We ran HISS on hydrogen interstitial near the heterointerface of an amorphous ZrO₂ film on amorphous Al₂O₃ (d = 2.7 Å from interface 1 into a-Al₂O₃, bonding: 1 O (q = +1), 1 Al (q = -1)) (remark: one site in one model; the same calculation in HSE06 missed its lab check) and found that its +1/-1 trap level above the valence band edge of amorphous ZrO₂ is 4.74 eV.